Q: What does DFT (r2SCAN) give for KDyTe₂ in R3̄m?
A: The volume is 35.5 Å³ per atom.